fcc Cu Σ5(210)[001] STGB (Mg on a host site at the boundary), 30-site bicrystal (narrowest width 3.6 Å, GBs 12 Å apart) with one Mg per 0.14 nm² of GB, stretched normal to the GB plane at 0 K with the lateral cell vectors frozen by DFT-r2SCAN (remark: not checked against measurements) → change in ideal tensile strength (ITS) with respect to the undoped grain boundary -31.5 %